Crystal; Symmetry; Method; Remark; Net magnetic moment [μB per atom]
Ca6Ni16P7; Fm-3m; r2SCAN; -; 0.04
Rb3Au7; Cmmm; r2SCAN; -; 0.00
PICl6; P-421m; r²SCAN+D4; -; 0.00
BaBiO2Br; C2/m; vdW-DF3-opt2; -; 0.00
Ba2CuTaO6; Fm-3m; PBE; -; 0.00
LaMgSi2; I41/amd; r2SCAN; -; 0.00
Sr4Ni3O9; P-6; r2SCAN; -; 0.00
Fe8Ga2C; Cmmm; r2SCAN; the magnetic order is undecided; 0.93